First-principles data

Crystal, Symmetry, Functional, Energy of formation [eV/atom], lab value
Mg3ZrHg5, P4/mmm, r2SCAN+rVV10, -0.21, -
LiSr3TaO6, R-3c, HSE06, -2.90, -
Te3O5F2, P21, r2SCAN+rVV10, -1.41, -
Cs2Pb2O3, R3m, r2SCAN+rVV10, -1.38, -
Hf3Ru3GeAs2, P-62m, PBEsol, -0.83, -
LiH, Fm-3m, r2SCAN+D4, -0.50, "formation enthalpy = -21.6 kcal/mol (298 K, calorimetry)"
α-P3N5, C2/c, HSE06, -0.37, "P3N5 (phase not stated): formation enthalpy = -71.4 kcal/mol, or -0.387 eV/atom (relative to white phosphorus)"
Li3In, P4/mmm, LDA, -0.26, -
Y2NbRu3, Cmmm, PBEsol, -0.29, -
WTcSb, F-43m, r2SCAN, 0.16, -
KHS, P21/m, r2SCAN+rVV10, -0.92, KHS (R-3m): formation enthalpy = -63.31 kcal/mol
RbAuP, C2/m, r2SCAN+rVV10, -0.49, -
V2OBr4, C2/m, r2SCAN+U+rVV10, -1.40, -
NbOI2, C2, r2SCAN+D4, -1.48, -
NbO2F, Cc, r2SCAN, -3.06, -
Sn2OS, P4/nmm, r2SCAN+rVV10, -0.91, -